Computed values

We ran HSE06 hybrid DFT on Sc2Si2O7 (scandium disilicate) (space group P21/c) and found that its theoretical VBM–CBM gap is 6.62 eV.
When SnTa2O6 (space group C2/c) is calculated with HSE06 hybrid DFT, the theoretical VBM–CBM gap is 3.13 eV.
We ran r2SCAN meta-GGA on CdAsP (space group C2) (remark: doubtful) and found that its directional harmonic mean hole mass ⟨1/m_h*⟩⁻¹ is 0.682 m0.
When PtTiTe4 (space group P-3m1) is calculated with r²SCAN+rVV10, the density of states N(E) averaged over approximately E_F ± 0.4 eV is 0.501 states/eV per atom.
We ran GGA-PBEsol on ReLi2O3 (space group R-3c) (remark: not the ground state) and found that its theoretical VBM–CBM gap is 0.00 eV.
We ran GGA-PBEsol on ferruccite (sodium fluoroborate) (+2.4% strain along [001], no Poisson relaxation) and found that its ΔE vs. the undeformed cell is 0.483 meV/atom and its σ (uniaxial, tension positive) is 1.301 GPa.
We ran GGA-PBEsol on PtCo3Fe3Mn (space group P4mm) ((001) plane strained biaxially by -1%) (remark: not the ground state) and found that its lattice parameter a is 3.538 angstrom, its c is 7.358 angstrom, its density is 10.72 g/cm^3, its average nearest-neighbor distance ⟨d_NN⟩ is 2.457 angstrom, its minimum distance from Mn to its nearest neighbors is 2.504 angstrom and its longest Mn bond length in the first coordination shell is 2.725 angstrom.
We ran PET-OMAD-S (machine-learned potential) on Ga7P2N4Sb (space group R3m) and found that its average volume per atom is 15.7 Å3/atom.
We ran GGA-PBEsol on B20 AlPt (space group P213) and found that its density of states N(E) averaged over approximately E_F ± 0.2 eV is 0.210 states/eV per atom, its shear modulus (VRH average) is 80.82 GPa, its Young's modulus (Voigt–Reuss–Hill average) is 214.0 GPa, its C11 is 318.0 GPa, its C12 is 144.9 GPa and its C44 is 77.23 GPa.
We ran vdW-DF-C09 on C2ClNO (space group P-1) (remark: doubtful: it includes the strain energy of another functional's geometry) and found that its heat of formation is 0.02 eV per atom.
We ran DFT-LDA on NiGe2 (nickel digermanide) (space group Fm-3m) and found that its average volume per atom is 14.8 Å3/atom.
We ran r2SCAN meta-GGA on MgGa2Se2S2 (space group C2) (on the lattice of MgAl2Se2S2) and found that its theoretical smallest valence-to-conduction band gap at the same k-point is 2.129 eV.
We ran HSE06 hybrid DFT on K2SiBr6 (space group I4/m) and found that its heat of formation is -1.30 eV per atom.
When BaLi2GeSTeSe2 (space group Cm) is calculated with MS2, the theoretical VBM–CBM gap is 1.54 eV.
We ran DFT-LDA on an isolated sheet of ordered Sn0.5Ge0.5As2Se4 and found that its heat of formation is -0.15 eV per atom.
When Ag4Fe2Sn2Se7S (space group Pm) (at 2 GPa) is calculated with PBEsol+DMFT, the largest lasting magnetic moment of any d shell in the paramagnetic regime is 3.278 Bohr magnetons and the maximum equal-time d-shell moment is 3.358 Bohr magnetons.
We ran RPA@r²SCAN on IrNbSi (space group Imma) and found that its heat of formation is -0.66 eV per atom.
We ran GGA-PBEsol on PdCoIr2Si2 (space group P3m1) (biaxially strained by -3% in the (0001) plane, cell otherwise fixed) and found that its density of states N(E) averaged over approximately E_F ± 0.4 eV is 0.597 states/eV per atom, its spin polarization near the Fermi level is -22.84 %, its maximum site-projected spin moment is 0.917 Bohr magnetons, its ΔE vs. the undeformed cell is 49.92 meV/atom and its half-trace of the in-plane stress tensor (compression negative) is -22.34 GPa.
When C6H6TlIO2 (space group P-1) (in the unit cell of C6H6AlIO2) is calculated with vdW-DF2, the electron effective mass m* is 0.94 m0.
When Sn3Te (space group P4/mmm) is calculated with PET-MAD-S 1.6 (machine-learned potential), the average volume per atom is 30.1 Å3/atom.
When Pb2ZrO4 (space group I4/mmm) is calculated with HSE06 hybrid DFT, the average volume per atom is 15.7 Å3/atom.
We ran r2SCAN meta-GGA on Ni4Co5Rh (space group P3m1) and found that its density of states N(E) averaged over approximately E_F ± 0.2 eV is 0.796 states/eV per atom, its spin polarization near the Fermi level is -63.10 % and its maximum site-projected spin moment is 2.009 Bohr magnetons.
When Ga2InPdLa (space group Imm2) ((100) plane strained biaxially by +3%) is calculated with r2SCAN meta-GGA, the average volume per atom is 22.4 Å3/atom.
We ran rev-vdW-DF2 on TeAsI (space group P21/m) and found that its average volume per atom is 32.7 Å3/atom.
When orthorhombic dichromium boride (+1.5% strain applied along the [100] axis) is calculated with GGA-PBEsol (remark: doubtful: the average over energy may be far from the value at the Fermi level itself, and can even change the other way), the density of states N(E) averaged over approximately E_F ± 0.4 eV is 0.816 states/eV per atom.
We ran r²SCAN+SOC on Hf5Se4 (space group I4/m) and found that its heat of formation is -1.06 eV per atom.
We ran HSE06 hybrid DFT on GaCoRbF6 (space group P312) and found that its maximum site-projected spin moment is 2.771 Bohr magnetons.
We ran SevenNet-l3i5 (machine-learned potential) on AlMg2 (space group Cmcm) and found that its Debye temperature Θ_D from the average sound velocity is 257.1 K.
When ZnMn3Ge2 (space group P6/mmm) is calculated with r2SCAN meta-GGA (remark: doubtful), the average volume per atom is 16.1 Å3/atom.
When TaYGe (space group P4/nmm) is calculated with DFT-LDA (remark: doubtful: the average over energy may be far from the value at the Fermi level itself, and can even change the other way), the density of states N(E) averaged over approximately E_F ± 0.2 eV is 0.977 states/eV per atom.
When KSbF6 (space group Fm-3m) (+0.5% uniaxial strain along [001]) is calculated with DFT-LDA (remark: doubtful), the directional harmonic mean hole mass ⟨1/m_h*⟩⁻¹ is 8.943 m0.
When Pt2NiCo3 (space group C2/m) is calculated with PBEsol+DMFT, the theoretical VBM–CBM gap is 0.00 eV.